Calculated properties

Formula	Symmetry	Theory	Result	observed
orthorhombic MnAl2O5	Cmcm, orthorhombic	a learned potential, quasi-harmonic to first order, on a structure that the potential relaxed and DFT didn't	mean linear thermal expansivity at 300 K calculated with a machine-learned force field (MLFF) 5.2 ppm/°C; average linear CTE (300–1000 K, MLIP) 7.1 ppm/°C; Grüneisen parameter γ at 300 K (MLIP) 1.11; thermal pressure coefficient at 300 K from a machine-learning potential 3.15 MPa/K; a-axis CTE at 300 K (MLIP) 0.3 ppm/°C; linear thermal expansivity parallel to b at T = 300 K (machine-learned force field) 7.4 ppm/°C	-
monoclinic GeO2	P21/c, monoclinic	a learned potential, quasi-harmonic to first order, on a structure that the potential relaxed and DFT didn't	mean linear thermal expansivity at 300 K calculated with a machine-learned force field (MLFF) 4.6 ppm/°C; average linear CTE (300–1000 K, MLIP) 6.2 ppm/°C; Grüneisen parameter γ at 300 K (MLIP) 1.19; thermal pressure coefficient at 300 K from a machine-learning potential 3.61 MPa/K	GeO2 (amorphous): linear thermal expansion coefficient = 7.1 10⁻⁶/K; GeO2 (rutile, P42/mnm): Grüneisen parameter = 1.166 (293 K, thermal, from Hill average bulk modulus, ultrasonic pulse)